[optB88-vdW//rev-vdW-DF2] Al(CH₃)₂ClI on Al/Sc-terminated Al₃Sc(111) (remark: the same calculation in rev-vdW-DF2 missed its lab check; some starts fell apart, so it may be short-lived): formation energy (against Al(s), CH4(g), HCl(g), HI(g) and H2(g)) = -3.18 eV
[rev-vdW-DF2] CH3NHCH adsorbed on Si-terminated MnP-type RhSi(011) (axes b < a < c) (remark: this method missed its lab check): formation energy (against CH4(g), NH3(g) and H2(g)) = 1.77 eV
[rev-vdW-DF2] NH₂NH on Ir(111) (remark: this method missed its lab check): formation energy (against NH3(g) and H2(g)) = 0.34 eV
[optB88-vdW//rev-vdW-DF2] Rh(CO)₂ on Rh(211) (remark: the same calculation in rev-vdW-DF2 missed its lab check): formation energy (against Rh(s), CH4(g), H2O(g) and H2(g)) = 1.61 eV
[HSE06] near-interface Si vacancy at SiO₂ on Si(001) (model 3), distance to interface 2: 8.8 Å, within Si, site coordination: 4 Si, Fermi level: Si VBM, reference phase: Si (remark: one site in one model; not checked against measurements): formation energy (charge +2) = 4.09 eV, formation energy (charge +1) = 3.90 eV, formation energy (charge 0) = 3.91 eV
[r2SCAN] a-InGaZnO (In:Ga:Zn = 2:1:3) with one O atom replaced by F, E_F at CBM, vs. ½F₂ and ½O₂, original O-site coordination: 1 Ga (1.89 Å) + 2 In (2.09, 2.19 Å) (remark: a learned potential made the glass; not checked against measurements; one site in one model; may include the glass's own relaxation; includes a lasting rearrangement of the glass): formation energy (charge +1) = -1.91 eV
[r2SCAN+rVV10//rev-vdW-DF2] CH₃CH₂CH₂CH on Mo(110) (remark: the same calculation in rev-vdW-DF2 missed its lab check): formation energy (against CH4(g) and H2(g)) = 1.90 eV
[rev-vdW-DF2] Ru(CH₃) on Ru(0001) (remark: this method missed its lab check): formation energy (against Ru(s), CH4(g) and H2(g)) = 1.41 eV
[r2SCAN+rVV10//rev-vdW-DF2] CH₂CH on W(110) (remark: the same calculation in rev-vdW-DF2 missed its lab check): formation energy (against CH4(g) and H2(g)) = 0.53 eV
[optB88-vdW//rev-vdW-DF2] adsorbed SiClF on Si-terminated TaSi₂(101̄2) (remark: the same calculation in rev-vdW-DF2 missed its lab check): formation energy (against HF(g), SiH4(g), HCl(g) and H2(g)) = -2.54 eV
[RPBE//rev-vdW-DF2] SiCl2I adsorbed on Si-terminated hexagonal MoSi2(10-11) (remark: the same calculation in rev-vdW-DF2 missed its lab check; the surface itself rearranges; some starts fell apart, so it may be short-lived): formation energy (against HCl(g), SiH4(g), HI(g) and H2(g)) = -1.91 eV
[r2SCAN] interstitial molecular N₂ in amorphous indium gallium oxide (In:Ga = 1:1), void-adjacent site where it sits as molecular N₂ in charge state 0, neither N bonded to a metal, E_F at the CBM, relative to N₂ gas (remark: a learned potential made the glass; not checked against measurements; without dispersion; one site in one model): formation energy (charge 0) = 1.14 eV
[HSE06] F_O in a-InGaZnO₄ (cooling rate 3 K/ps), on the oxygen site formerly bound to zinc at 2.02 and 2.10 Å and to indium at 2.07 and 2.12 Å, Fermi energy at the conduction band edge, with respect to ½F₂ and ½O₂ (remark: a learned potential made the glass; not checked against measurements; one site in one model; the ion has left its site, so it's more like an interstitial near a neutral vacancy): formation energy (charge -1) = 0.48 eV
[RPBE//rev-vdW-DF2] C atom adsorbed on the Al/Co-terminated (110) surface of CoAl (remark: the same calculation in rev-vdW-DF2 missed its lab check): formation energy (against CH4(g) and H2(g)) = 2.00 eV
[HISS] O_i in a-In-Ga-Zn-O (In:Ga:Zn = 1:1:4), at a site where it rests at charge 0 as a peroxide ion, with O bonded to Zn at 2.00 Å, In at 2.23 Å, and O bonded to Zn at 1.97 Å, Zn at 1.98 Å, Fermi level at the conduction band minimum, against ½O2 (remark: a learned potential made the glass; not checked against measurements, and a related check on crystals missed; a single hole may be bound too weakly; one site in one model; includes a lasting rearrangement of the glass; a lower form of another sort isn't counted): formation energy (charge -1) = -0.57 eV
[RPBE//rev-vdW-DF2] Mo(cyclo[CCHCHCHCHCH]) adsorbed on Mo/N-terminated β-Mo2N(001) (remark: the same calculation in rev-vdW-DF2 missed its lab check): formation energy (against Mo(s), CH4(g) and H2(g)) = 8.44 eV
[r2SCAN] an O vacancy near the interface of amorphous HfO2 on amorphous InGa3Zn2O8, 5.5 Å into the amorphous HfO2 from interface 2, at a site bonded to 4 Hf, Fermi level at the VBM of amorphous InGa3Zn2O8, against O2 molecules (remark: one site in one model; not checked against measurements): formation energy (charge +1) = 3.59 eV, formation energy (charge 0) = 6.40 eV
[RPBE//rev-vdW-DF2] CH on Ni/Si-terminated NiSi(111) with 10.4 preadsorbed Si atoms per nm², supercell area of 1.16 nm² (remark: the same calculation in rev-vdW-DF2 missed its lab check on clean surfaces): formation energy (against CH4(g) and H2(g)) = 0.87 eV, change in adsorption energy from the clean surface (positive if weaker) = -0.43 eV
[r2SCAN] F on O's site in amorphous In-Zn oxide (In:Zn = 2:1), at an O site originally bonded to In at 2.05 Å, In at 2.11 Å, In at 2.13 Å, Fermi level at the conduction band minimum, against ½F2 and ½O2 (remark: a learned potential made the glass; not checked against measurements; one site in one model): formation energy (charge +1) = -1.49 eV
[HISS] a-InGaZnO (In:Ga:Zn = 3:1:2) with one O atom replaced by N, O site, original bond lengths Ga–O 1.85 Å, Zn–O 2.02 and 2.05 Å, In–O 2.11 Å, E_F at the CBM, referenced to ½N₂ and ½O₂ (remark: a learned potential made the glass; not checked against measurements, and a related check on crystals missed; one site in one model): formation energy (charge -1) = 3.97 eV
[DD-PBE0] F on O's site in amorphous In-Ga-Zn oxide (In:Ga:Zn = 5:1:3), at an O site originally bonded to Zn at 2.10 Å, In at 2.10 Å, In at 2.12 Å, In at 2.33 Å, Fermi level at the conduction band minimum, against ½F2 and ½O2 (remark: a learned potential made the glass; not checked against measurements; one site in one model; the ion has left its site, so it's more like an interstitial near a neutral vacancy): formation energy (charge -1) = 0.19 eV
[r2SCAN+rVV10//rev-vdW-DF2] Ru(dmbd)(CO) adsorbed on Al-terminated RuAl(100), dmbd: 2,3-dimethylbutadiene (remark: the same calculation in rev-vdW-DF2 missed its lab check): formation energy (against Ru(s), CH4(g), H2O(g) and H2(g)) = 5.78 eV
[r2SCAN+rVV10//rev-vdW-DF2] surface-bound CHCCC on aluminum-terminated θ-CuAl₂(001) (remark: the same calculation in rev-vdW-DF2 missed its lab check): formation energy (against CH4(g) and H2(g)) = 6.68 eV
[r2SCAN] Cl_i in a-In-Ga-Zn-O (In:Ga:Zn = 4:1:1), at a site where it rests at charge -1 as a chloride ion, with Cl bonded to In at 2.61 Å, In at 2.65 Å, In at 2.91 Å, In at 2.92 Å, Fermi level at the conduction band minimum, against ½Cl2 (remark: a learned potential made the glass; not checked against measurements; one site in one model; includes a lasting rearrangement of the glass): formation energy (charge -1) = -0.18 eV